compound; space group; method; remark; result
barium chromate; P2_1/c; r²SCAN; -; elastic constant (C46) -5.0 GPa
Ti2Pd9Sn; P4/mmm; r²SCAN; -; bulk modulus 186 GPa
Ag2MgMn2O6; R-3; r2SCAN+U; -; "electron density of states mass 3.4 m_e; effective density of conduction states at 300 K 1.6e+20 per cm³; distance to the next conduction band of its spin 0.60 eV; distance to the conduction bottom of the other spin 0.78 eV; hole mass 2.3 m_e; hole density of states mass 5.1 m_e"
AgInSn2; R3m; r²SCAN; -; "colour CIELAB (L*) 88; colour CIELAB (a*) 2; colour CIELAB (b*) 1; colour CIELAB (C*) 2"
La3Co4Zn2; C2/m; r²SCAN; metallic, and in good metals electrons carry most of the heat; "bulk over shear modulus 4.11; longitudinal sound speed 3.58 km/s; transverse sound speed 1.53 km/s; mean sound speed 1.73 km/s; Debye temperature 190 K; minimum lattice thermal conductivity 0.50 W/(m K)"
Y2NCl3; Pbcn; r²SCAN; -; "bulk over shear modulus 2.19; longitudinal sound speed 5.25 km/s; transverse sound speed 2.80 km/s; mean sound speed 3.13 km/s; Debye temperature 333 K; minimum lattice thermal conductivity 0.77 W/(m K)"
C12H15Cl2NO2S; Cc; r2SCAN+rVV10; -; "electron density of states mass 13 m_e; effective density of conduction states at 300 K 1.1e+21 per cm³; distance to the next conduction band 0.00 eV; hole mass 13 m_e; hole density of states mass 13 m_e; effective density of valence states at 300 K 1.1e+21 per cm³"
MnPt5Sn; P4/mmm; r²SCAN; -; "unscreened plasma energy of free electrons 5.28 eV; least unscreened plasma energy over polarisations 4.56 eV; lowest plasmon 21.13 eV; plasmonic quality −ε1/ε2 at 633 nm 0.16; sunlight absorbed by an opaque piece 35 %; daylight through a 10 nm film 15 %"
BaCaNi4Si2; P-6m2; r²SCAN; metallic, and in good metals electrons carry most of the heat; "bulk over shear modulus 2.51; longitudinal sound speed 4.93 km/s; transverse sound speed 2.51 km/s; mean sound speed 2.82 km/s; Debye temperature 319 K; minimum lattice thermal conductivity 0.80 W/(m K)"
Ca2PtAlO6; P2_1/c; r²SCAN; -; "reflectance (450 nm) 17 %; reflectance (550 nm) 12 %; reflectance (633 nm) 10 %; reflectance (650 nm) 9 %"
C14H26N4; P-1; r2SCAN+rVV10; -; "energy above hull 160 meV/atom; cohesive energy 4.34 eV/atom; density 1.23 g/cm³"
NaAcCoO4; P21/m; r2SCAN+U shifted to the HSE06 gap; -; "refractive index at 589 nm (nearly perpendicular to the ab plane) 1.90; refractive index at 589 nm (at 9° from b) 1.90; refractive index at 589 nm (along a) 2.02"
La2AgAu4Al3; P-4m2; r²SCAN; -; "absorption of a small sphere in water (400 to 700 nm) 27 μm²/μm³; absorption of a small sphere in water (700 to 1350 nm) 5.1 μm²/μm³"
Mn2NbTe3; P2_1/m; r²SCAN; With all its spins parallel, the crystal lies 45 meV per spin above this order in r2SCAN+rVV10, which is far less than in the model. So its spins don't follow the model, and none of these values can be relied on; mean spins with what they induce (Nb) 1.47 μB
V2Ru3Ge2; R3m; r²SCAN; -; computed band gap 0.06 eV
PbTc2O6; R-3m; r²SCAN; -; "plasma frequency 2.88 eV; rms Fermi velocity 4.75 ×10⁵ m/s; resistivity times mean free path 29.0 ×10⁻¹⁶ Ω m²; lowest plasma frequency 0.74 eV; highest plasma frequency 4.87 eV; resistivity times mean free path along best axis 10.4 ×10⁻¹⁶ Ω m²"
La2Au4Ge3Sb; P-4m2; r²SCAN; -; "colour CIELAB (L*) 79; colour CIELAB (a*) -1; colour CIELAB (b*) 1; colour CIELAB (C*) 1"
Fe2Al9; P21/c; r²SCAN; -; "mean Bader charge (Fe) -5.34 e; mean Bader charge (Al) 1.19 e"
ZnPtTeO6; P4_2nm; r²SCAN; -; "mean Bader charge (Zn) 1.46 e; mean Bader charge (Pt) 1.73 e; mean Bader charge (Te) 3.35 e; mean Bader charge (O) -1.09 e"
Sc4Hf3TaN8; R-3m; r²SCAN; -; bulk modulus 252 GPa
PdCu6Au12; R-3; r²SCAN; -; "mean Bader basin volume (Pd) 15.2 Å³; mean Bader basin volume (Cu) 11.5 Å³; mean Bader basin volume (Au) 17.7 Å³"
Zn2BeWN4; Pmn2_1; HSE06; -; computed band gap 3.95 eV
Sr2Cu3AgSn4; P-4m2; r²SCAN; metallic, and in good metals electrons carry most of the heat; "transverse sound speed 1.86 km/s; mean sound speed 2.08 km/s; Debye temperature 219 K; minimum lattice thermal conductivity 0.51 W/(m K)"
BiSb2As; R3m; r2SCAN+rVV10; -; volume 30.8 Å³ per atom
Ti3Nb2MoB4; Amm2; r²SCAN; -; "mean Bader charge (Ti) 1.16 e; mean Bader charge (Nb) 0.80 e; mean Bader charge (Mo) 0.29 e; mean Bader charge (B) -1.34 e"
Zr3Pd4Zn2; C2/m; r²SCAN; -; "interband ε2 (3 eV) 11; interband ε2 (5 eV) 13"
SrCa3V4O12; Pm; r2SCAN+U; -; "gap slope with pressure -14.5 meV/GPa; computed gap slope with log volume 2.64 eV; log moment slope with log volume 0.68; hydrostatic bulk modulus 181 GPa"
Sc2ZrRh3Ge3; Amm2; r²SCAN; -; "electrons per atom (filled shells, Sc 3d) 1.8; band centre from the Fermi level (filled shells, Sc 3d) -2.30 eV; electrons per atom (filled shells, Zr 4d) 3.0; band centre from the Fermi level (filled shells, Zr 4d) -2.62 eV; electrons per atom (filled shells, Rh 4d) 8.3; band centre from the Fermi level (filled shells, Rh 4d) -2.93 eV"
Rh5Al; Cmmm; r²SCAN; -; computed band gap 0.00 eV
CsCr5Te8; C2/m; r2SCAN+rVV10; -; "electrons per atom (filled shells, Te 5p) 4.5; band centre from the Fermi level (filled shells, Te 5p) -2.93 eV"
KRhIO6; P312; r²SCAN; -; "electron density of states mass 7.7 m_e; effective density of conduction states at 300 K 5.4e+20 per cm³; distance to the next conduction band of its spin 2.07 eV; distance to the conduction bottom of the other spin 1.80 eV; hole mass 4.5 m_e; hole density of states mass 3.0 m_e"
TlAgGeSe3; P21/m; r2SCAN+rVV10; -; "mean Bader basin volume (Tl) 30.3 Å³; mean Bader basin volume (Ag) 19.7 Å³; mean Bader basin volume (Ge) 15.2 Å³; mean Bader basin volume (Se) 31.2 Å³"